Simulation summary

PET-OMat-S (machine-learned potential) gives a (010)-oriented surface of monoclinic GeSiN2O [Cm] (8.9 Å film) a specific surface energy of 1.8 J m-2. DFT (PBE) gives a (100)-oriented surface of orthorhombic Al5NP4 [Imm2] (5.6 Å film) a specific surface energy of 0.9 J m-2. PBEsol+D3(BJ) gives a (001)-oriented surface of tetragonal MgH2 (4.5 Å film) (remark: doubtful: it includes the strain energy of another functional's geometry) a specific surface energy of 1.1 J m-2. DFT (PBEsol) predicts that the (010) surface of MgCdSe2 [Pmn21] (8.5 Å film) has a specific surface energy of 0.3 J m-2. DFT (PBEsol) gives a (11-20)-oriented surface of theta-TaN [P-6m2] (10.2 Å film) a specific surface energy of 3.5 J m-2. rSCAN predicts that a (100)-oriented surface of monoclinic InAgHf4 [C2/m] (5.8 Å film) (remark: doubtful: it includes the strain energy of another functional's geometry) has a specific surface energy of 2.9 J m-2. DFT (PBE) gives a (100)-oriented surface of orthorhombic Pd2GeSi [Pmn21] (3.5 Å film) a specific surface energy of 1.0 J m-2. PET-OMAD-S (machine-learned potential) predicts that a (010)-oriented surface of orthorhombic WTiSi4 [Amm2] (6.7 Å film) has a specific surface energy of 2.1 J m-2.